Calculated properties

## monoclinic Ca₆Si₂SO (C2/m)
MACE-MPA-0 (machine-learned potential) results
remark: doubtful: the cell and its end members may not have kept one structure
mixing energy relative to Ca₃SiO and Ca₃SiS in the Imma structure: 46.77 meV/atom